Simulation summary

compound; space group; system; functional; remark; result
wurtzite ZnO with Be on 33.3% of the cation sites; -; stress-free, one quasi-random Zn32Be16O48 cell, single domain; HSE06 hybrid DFT; not checked against measurements; "e33 0.90 C m⁻²; e31 -0.62 C m⁻²; e15 -0.33 C m⁻²; effective e31 of a clamped film -0.99 C m⁻²"
NiSi; Pnma, No. 62; randomly distributed substitutional Si on Ni sites, 6.2 per 100 lattice sites, or 12% of the Ni sites; DFT (PBEsol); a cell changed shape, which a film might not allow; "root-mean-square displacement of atoms from their ideal lattice positions 0.19 Å; largest principal strain against the perfect crystal at equal volume (in any cell, uncertain by up to 2 points) 6.5 %"
amorphous In-Ga-Zn oxide (In:Ga:Zn = 4:1:1); -; "In atom (bonded to 5 O; to 6 O without the defect; 2.57 Å from the defect) at an O vacancy (charge +2; the missing O was bonded to 3 In and 1 Zn; nearest metals In at 2.4 Å, In at 2.6 Å, Zn at 2.6 Å, In at 2.7 Å and In at 3.3 Å)"; LAK on r²SCAN geometries; "such values missed their lab check, which had only other elements; a learned potential made the glass"; ¹¹⁵In quadrupole coupling C_Q (eQV_zz/h) 348 MHz
wurtzite Al0.67Sc0.33N with La on 8.33% of the cation sites; -; (0001) film at +1% biaxial strain, one quasi-random Al28Sc16La4N48 cell, single domain; r²SCAN+rVV10; -; "clamped-ion contribution to the piezoelectric constant e33 -0.50 C m⁻²; e33, ionic part 3.13 C m⁻²; clamped-ion component C33 of the elastic tensor 338 GPa"
gas-phase reaction Al(Me-amd)(C2H5)2 → Al(Me-amd) + CH3CH2CH2CH3; -; Me-amd: N,N'-dimethylacetamidinate; ωB97M(2)//PBE0-D3(BJ); not checked against measurements; heat of reaction, ΔH, at 298 K 143.5 kJ/mol
a-HfO2 with an OH site density of 6.7 sites/nm²; -; "bis(ethylcyclopentadienyl)ruthenium adsorbed on a full inhibitor layer of bis(dimethylamino)dimethylsilane (bound by SiMe2(NMe2)2 + H* → SiC4H12N* + C2H7N; 1.7 per nm²), 1.19 nm² cell"; transition-state theory on ωB97M-V//r²SCAN+rVV10; "not checked against measurements; one patch of a glass that a learned potential made; with estimated vibrations"; "activation energy of non-dissociative desorption at 250 °C (Arrhenius) 0.82 eV; lg(k_des/s⁻¹), molecular desorption, T = 150 °C 8.5; lg(k_des/s⁻¹), molecular desorption, T = 250 °C 10.4; lg(k_des/s⁻¹), molecular desorption, T = 350 °C 11.6"
otherwise H-covered GaN(0001), strained by +1.5% in its plane; -; "reaction NH3(g) + CH3* → NH2* + CH4(g) (exchange with a surface group; the molecule's H atom bonds to the surface group's C atom, and the rest of the molecule stays on the surface) at a surface Ga atom, H on three top atoms in four, a neighbouring Ga bears H, 1.08 nm² cell"; transition-state theory on HSE06-D3(BJ)//r²SCAN+rVV10; not checked against measurements; "log10 of the gas-surface reaction rate in s⁻¹ per free site at a reactant gas pressure of 1 Torr and 700 °C 3.8; log10 of the gas-surface reaction rate in s⁻¹ per free site at a reactant gas pressure of 1 Torr and 900 °C 3.5; log10 of the gas-surface reaction rate in s⁻¹ per free site at a reactant gas pressure of 1 Torr and 1100 °C 3.4; log10 of the rate constant in s⁻¹ from the adsorbed state at 700 °C 5.6; log10 of the rate constant in s⁻¹ from the adsorbed state at 900 °C 6.9; log10 of the rate constant in s⁻¹ from the adsorbed state at 1100 °C 7.8"
the reaction Mo(N(CH3)2)4* → Mo(CH3NCH2)(N(CH3)2)3* + H* on Mo(110) precovered with 14.3 Si per nm²; -; 1.75 nm² cell; harmonic transition-state theory on RPBE//rev-vdW-DF2; -; log10 of the reaction probability per gas-surface collision at 300 °C -11.4
isolated neutral Ca–Au atom pair; -; lowest electronic state found, relative to the separate atoms; scalar-relativistic ωB97M-V; not checked against measurements; "pair interaction energy at an interatomic distance of 1.3 Å 42.51 eV; pair interaction energy at an interatomic distance of 1.4 Å 27.74 eV; pair interaction energy at an interatomic distance of 1.5 Å 18.14 eV; pair interaction energy at an interatomic distance of 1.6 Å 11.65 eV; pair interaction energy at an interatomic distance of 1.8 Å 4.284 eV; pair interaction energy at an interatomic distance of 2 Å 0.772 eV"
the reaction SiF3I* → SiF3* + I* on Si-terminated TaSi2(10-12); -; -; r²SCAN+rVV10//rev-vdW-DF2; "not checked against measurements; the surface itself rearranges"; ΔrE for separately adsorbed species -1.34 eV
α-cristobalite SiO2(101) with 4.9 single silanols per nm²; -; Sn atom (bonded to 4 O, and to 2 O of the surface) of intact adsorbed Sn(OMe)4, coverage 0.61 per nm²; HSE06 ΔSCF on r²SCAN+rVV10 geometries; "its lab check passed, but had no case like this; its calibration, in a metal, may not carry over"; BE(Sn 3d5/2) relative to E_vac of the surface prior to adsorption (single-line experimental calibration) 492.80 eV
bare Ru(0001); -; "reaction [C6H15O3Si]* + HfI4 → I* + [C6H15O3Si]HfI3* at a full inhibitor layer of trimethoxy(propyl)silane (bound by Si(nPr)(OMe)3 → SiC6H15O3* + ½ H2; 1.9 per nm²), 1.57 nm² cell"; optB88-vdW//r²SCAN+rVV10; "not checked against measurements; other bonds change too"; reaction energy from the separated reactants to the adsorbed products -2.77 eV